Crystal & Case & Theory & Remark & Co-adsorption energy of both molecules before reaction (negative if bound) [eV] \\
\hline
OH-terminated amorphous SiO2 (4.1 OH nm⁻²) & etch step (*O)3SiF + H2O(g) + H2O(g) → (*O)2SiF(OH) + *OH + H2O(g) (H2O breaking the Si-O back bond, with a second H2O as the proton's relay), at the Si atom initially bonded to one F (1.58 Å) and three O (1.60, 1.61, 1.63 Å), 1.61 Å bond cleaved, 1.45 nm² surface cell & r²SCAN+rVV10 & not checked against measurements; one patch of a glass that a learned potential made; one site of one small amorphous model; the reference surface relaxed to a lower form; the surface is metastable, as it has a lower form & -1.27 \\